DFT results

H-covered GaN(0001)-2×2 with N adatoms, neutral Sb atom on N's site, 1.05 nm² cell by ωB97M-V//r²SCAN+rVV10 (remark: r2SCAN+rVV10 missed its lab check; includes a rearrangement of the surface) → segregation energy from the sixth atomic layer to an adatom site, negative if favourable -5.81 eV, total-energy difference E_2nd layer − E_6th layer -6.59 eV, ΔE(6→4), negative when favorable -0.56 eV